Simulation summary

1. C4H7NO6P2S2 (space group P-1, No. 2): r²SCAN+rVV10 first-neighbor distance r(H–O) 1.01 Å, first-neighbor distance r(H–N) 1.05 Å, first-neighbor distance r(C–H) 1.08 Å, first-neighbor distance r(C–N) 1.33 Å, first-neighbor distance r(P–O) 1.50 Å, first-neighbor distance r(C–S) 1.71 Å
2. AlHf3C2 MAX phase: r2SCAN first-neighbor distance r(Hf–C) 2.23 Å, first-neighbor distance r(Hf–Al) 3.01 Å